formula	space group	functional	remark	result
BaGa4O7	#176	DFT (r2SCAN)	without LO-TO splitting	ω_max(Γ) 819 cm-1
RbGd3F10	#186	DFT (r2SCAN)	-	shortest Gd–F distance 2.24 Å; shortest Rb–F distance 2.83 Å